* Bi2OS2 (001) on a PbTe (100) substrate: r2SCAN+rVV10 work of separation 0.387 J/m², shortest distance across 3.38 Å, interface dipole 0.0513 eV
* CuAl (001) on a SnSe (010) (Cmcm) substrate: r2SCAN+rVV10 (remark: this method failed a lab check: work of separation) work of separation 1.07 J/m²
* SrPd5 (11-21) on a La2O2Te (101) substrate: r2SCAN+rVV10 (remark: this method failed a lab check: work of separation) work of separation 1.50 J/m²
* P4/nmm BiOI(001) on Fd-3m Ge(100), fit 2: r2SCAN+rVV10 work of separation 0.279 J/m², shortest distance across 3.15 Å, interface dipole -0.0318 eV
* In (101) on a TiSi2 (111) (Fddd) substrate: r2SCAN+rVV10 work of separation 1.20 J/m², shortest distance across 2.69 Å, contact potential -0.609 eV
* GeAsSe (001) on an AlSb (110) substrate: r2SCAN+rVV10 work of separation 0.178 J/m², shortest distance across 2.64 Å, interface dipole -0.210 eV
* AlB2-type YSi2 (11-20) on a TaS3 (10-2) substrate: r2SCAN+rVV10 work of separation 0.648 J/m², shortest distance across 2.24 Å, contact potential -0.818 eV
* SrSnO3 (010) on a BiOBr (001) substrate: r2SCAN+rVV10 work of separation 0.420 J/m², shortest distance across 3.05 Å, interface dipole 0.781 eV